Computed values

[SOGGA] Sn2Pb8Se6TeS3 (Pm): energy of mixing from Pb4SnSe3Te2 and Pb4SnSe3S2 in the R3m structure = 7.593 meV/atom